HfWSi<sub>2</sub>C<sub>4</sub> [P3m1, #156]
functional: PET-MAD-S 1.6 (machine-learned potential)
remark: doubtful: the cell is unstable against strain in DFT
shear modulus (VRH average): 86.34 GPa
Young's modulus (Voigt–Reuss–Hill average): 226.2 GPa
single-crystal elastic constant C11: 349.9 GPa
single-crystal elastic constant C12: 105.6 GPa
single-crystal elastic constant C13: 119.4 GPa
single-crystal elastic constant C33: 403.8 GPa

RaCd2Sb2 [P-3m1]
functional: PET-MAD-S 1.6 (machine-learned potential)
shear modulus (VRH average): 16.92 GPa
Young's modulus (Voigt–Reuss–Hill average): 44.49 GPa
single-crystal elastic constant C11: 70.50 GPa
single-crystal elastic constant C12: 21.22 GPa
single-crystal elastic constant C13: 23.89 GPa
single-crystal elastic constant C33: 82.36 GPa

ScPd<sub>2</sub>Ga [P6<sub>3</sub>/mmc, #194]
functional: PET-OMat-S (machine-learned potential)
shear modulus (VRH average): 34.66 GPa
Young's modulus (Voigt–Reuss–Hill average): 94.52 GPa
single-crystal elastic constant C11: 176.2 GPa
single-crystal elastic constant C12: 91.33 GPa
single-crystal elastic constant C13: 84.56 GPa
single-crystal elastic constant C33: 166.9 GPa

RbTiSe<sub>2</sub> [C2/c, #15]
functional: DFT-PBEsol
shear modulus (VRH average): 7.77 GPa
Young's modulus (Voigt–Reuss–Hill average): 20.04 GPa
largest local magnetic moment (spin contribution): 0.792 Bohr magnetons
Poisson's ratio from the Hill-averaged bulk and shear moduli: 0.290
longitudinal wave speed c<sub>L</sub> in a polycrystal: 2.611 km s⁻¹
transverse sound velocity v<sub>t</sub> of the polycrystalline aggregate: 1.421 km s⁻¹

Ti<sub>4</sub>CoNiAl<sub>5</sub> [Pm, #6]
functional: MACE-MPA-0 (machine-learned potential)
shear modulus (VRH average): 52.27 GPa
Young's modulus (Voigt–Reuss–Hill average): 136.8 GPa
highest Γ-point phonon frequency of the simulation cell: 367.5 1/cm
ΔE<sub>mix</sub> vs. P2/m Ti<sub>4</sub>Co<sub>2</sub>Al<sub>5</sub> and P2/m Ti<sub>4</sub>Ni<sub>2</sub>Al<sub>5</sub>: -0.911 meV per atom
Poisson's ratio from the Hill-averaged bulk and shear moduli: 0.308
longitudinal wave speed c<sub>L</sub> in a polycrystal: 6.526 km s⁻¹

HfPt<sub>2</sub>S<sub>6</sub> [R-3, #148]
functional: rVV10
shear modulus (VRH average): 20.97 GPa
Young's modulus (Voigt–Reuss–Hill average): 53.72 GPa
single-crystal elastic constant C11: 121.2 GPa
single-crystal elastic constant C12: 41.63 GPa
single-crystal elastic constant C13: 21.95 GPa

NbCoNiAl [F-43m, #216]
functional: PET-OMat-S (machine-learned potential)
shear modulus (VRH average): 32.93 GPa
Young's modulus (Voigt–Reuss–Hill average): 93.35 GPa
single-crystal elastic constant C11: 201.0 GPa
single-crystal elastic constant C12: 181.8 GPa
single-crystal elastic constant C44: 70.13 GPa
Poisson's ratio from the Hill-averaged bulk and shear moduli: 0.417

AuCu<sub>5</sub>AgIn<sub>2</sub> [Cm, #8]
functional: PET-OMat-S (machine-learned potential)
shear modulus (VRH average): 26.65 GPa
Young's modulus (Voigt–Reuss–Hill average): 73.79 GPa
highest Γ-point phonon frequency of the simulation cell: 180.0 1/cm
ΔE<sub>mix</sub> vs. C2/m AuAg<sub>6</sub>In<sub>2</sub> and C2/m AuCu<sub>6</sub>In<sub>2</sub>: 25.29 meV per atom
Poisson's ratio from the Hill-averaged bulk and shear moduli: 0.385
longitudinal wave speed c<sub>L</sub> in a polycrystal: 3.730 km s⁻¹

V2W [Fd-3m]
functional: PET-OMat-S (machine-learned potential)
shear modulus (VRH average): 84.77 GPa
Young's modulus (Voigt–Reuss–Hill average): 225.9 GPa
single-crystal elastic constant C11: 338.1 GPa
single-crystal elastic constant C12: 167.9 GPa
single-crystal elastic constant C44: 84.54 GPa
Poisson's ratio from the Hill-averaged bulk and shear moduli: 0.332

Sc4Y4As4Bi3Sb [R3m]
functional: PET-OMat-S (machine-learned potential)
shear modulus (VRH average): 34.82 GPa
Young's modulus (Voigt–Reuss–Hill average): 88.66 GPa
single-crystal elastic constant C11: 105.6 GPa
single-crystal elastic constant C12: 36.93 GPa
single-crystal elastic constant C13: 50.38 GPa
single-crystal elastic constant C33: 100.1 GPa

Ti<sub>3</sub>Ru<sub>2</sub>Sn<sub>3</sub> [P-62m, #189]
functional: MACE-MPA-0 (machine-learned potential)
shear modulus (VRH average): 51.73 GPa
Young's modulus (Voigt–Reuss–Hill average): 136.5 GPa
single-crystal elastic constant C11: 214.2 GPa
single-crystal elastic constant C12: 129.0 GPa
single-crystal elastic constant C13: 63.63 GPa
single-crystal elastic constant C33: 203.1 GPa

Sn<sub>2</sub>Ge<sub>3</sub>S<sub>2</sub>Se<sub>3</sub> [Cm, #8]
functional: MACE-MPA-0 (machine-learned potential)
shear modulus (VRH average): 13.52 GPa
Young's modulus (Voigt–Reuss–Hill average): 35.66 GPa
Poisson's ratio from the Hill-averaged bulk and shear moduli: 0.319
longitudinal wave speed c<sub>L</sub> in a polycrystal: 3.137 km s⁻¹
transverse sound velocity v<sub>t</sub> of the polycrystalline aggregate: 1.617 km s⁻¹
Θ<sub>D</sub> (elastic): 186.1 K